Calculated properties

palladium (space group No. 63) by MACE-MPA-0 (machine-learned potential) -> energy relative to fcc 148.0 meV per atom
Al3BAs4 (space group No. 215) by PBEsol -> calculated smallest valence-to-conduction band gap at the same k-point 1.049 eV
Zr-Mo-Bi compound Zr3Mo3Bi2 (space group No. 155), -3% biaxial strain in the (0001) plane by LDA (remark: doubtful) -> density of states within about 0.2 eV of the Fermi energy 0.586 states/eV per atom
Zr-Ag-Cu compound Zr4AgCu (space group No. 12), +0.75% uniaxial strain along [010] by PBEsol -> density of states within about 0.2 eV of the Fermi energy 0.661 states/eV per atom, strain energy 0.323 meV per atom, σ_uniaxial (tensile > 0) 0.757 GPa